Simulation summary

Experiment gives K2PdCl4 (P4/mmm) a density of 2.67 g/cm³ (flotation). K2PdCl4 in I4/mmm was studied in r2SCAN+rVV10, where its mass density equals 2.76 g/cm^3, its E_hull (compound itself excluded from the hull) equals 6 meV atom⁻¹ and its cohesive energy per atom equals 3.30 eV atom⁻¹.
Experimentally, LiInS2 (Pna21) has a density of 3.44 g/cm³ (single crystal, annealed, rose-coloured). LiInS2 in Pna21 was studied in r²SCAN, where its mass density equals 3.37 g/cm^3, its E_hull (compound itself excluded from the hull) equals -63 meV atom⁻¹ and its cohesive energy per atom equals 3.61 eV atom⁻¹.
Within r²SCAN, CsLi₂YO₃ in P6₃mc is found to have a mass density of 4.62 g/cm^3, an E_hull (compound itself excluded from the hull) of 115 meV atom⁻¹ and a cohesive energy per atom of 4.74 eV atom⁻¹.
Aurivillius-phase Bi₂NiO₂F₄ in I4/mmm was studied in r²SCAN, where its mass density equals 8.35 g/cm^3, its E_hull (compound itself excluded from the hull) equals 36 meV atom⁻¹ and its cohesive energy per atom equals 4.09 eV atom⁻¹.
Within r2SCAN+rVV10, Cu₂CdI₄ in I4̄2m is found to have a mass density of 5.53 g/cm^3, an E_hull (compound itself excluded from the hull) of 29 meV atom⁻¹ and a cohesive energy per atom of 2.59 eV atom⁻¹.
Mn₂FeGe in Cmcm was studied in r²SCAN, where its mass density equals 7.65 g/cm^3, its E_hull (compound itself excluded from the hull) equals 41 meV atom⁻¹, its cohesive energy per atom equals 3.85 eV atom⁻¹ and its Fermi-level density of states equals 0.57 per eV per atom.
Within r2SCAN+rVV10, Ca₃YSb₃ in Cc is found to have a mass density of 4.64 g/cm^3 and a cohesive energy per atom of 4.06 eV atom⁻¹.
Au₂InGa₃ in Pn3̄m was studied in r²SCAN, where its mass density equals 9.78 g/cm^3, its E_hull (compound itself excluded from the hull) equals 37 meV atom⁻¹, its cohesive energy per atom equals 3.17 eV atom⁻¹ and its Fermi-level density of states equals 0.32 per eV per atom.
Experiment gives WOCl2 (monoclinic) a density of 5.92 g/cm³. Within r2SCAN+rVV10, WOCl2 in C2/m is found to have a mass density of 5.94 g/cm^3, an E_hull (compound itself excluded from the hull) of -17 meV atom⁻¹, a cohesive energy per atom of 4.99 eV atom⁻¹ and a Fermi-level density of states of 0.26 per eV per atom.
Cs2MgCrF6 in P4/mmm was studied in r2SCAN+U, where its mass density equals 4.90 g/cm^3 and its E_hull (compound itself excluded from the hull) equals 71 meV atom⁻¹.
When EuTiO3 (Pm-3m) is measured, the density is 6.952 g/cm³ (perovskite type, X-ray cell volume). cubic perovskite europium(II) titanate was studied in r²SCAN, where its mass density equals 6.94 g/cm^3, its E_hull (compound itself excluded from the hull) equals 14 meV atom⁻¹, its cohesive energy per atom equals 6.53 eV atom⁻¹ and its Fermi-level density of states equals 0.26 per eV per atom.
FeGa2O4 in I41/amd was studied in r2SCAN+rVV10, where its mass density equals 5.90 g/cm^3, its E_hull (compound itself excluded from the hull) equals 49 meV atom⁻¹ and its cohesive energy per atom equals 5.10 eV atom⁻¹.
Within r2SCAN+U, Mn₂FeMoO₆ in P1 is found to have a mass density of 5.38 g/cm^3 and an E_hull (compound itself excluded from the hull) of 68 meV atom⁻¹.
Co2(PO4)F in I41/amd was studied in r²SCAN, where its mass density equals 4.26 g/cm^3 and its cohesive energy per atom equals 5.10 eV atom⁻¹.
MnCr₂O₆ in P1̄ was studied in r2SCAN+U, where its mass density equals 4.99 g/cm^3, its E_hull (compound itself excluded from the hull) equals 13 meV atom⁻¹ and its Fermi-level density of states equals 0.17 per eV per atom.
Within r²SCAN, LaVOSe₂ in C2/m is found to have a mass density of 6.23 g/cm^3, an E_hull (compound itself excluded from the hull) of 4 meV atom⁻¹, a cohesive energy per atom of 5.52 eV atom⁻¹ and a Fermi-level density of states of 0.08 per eV per atom.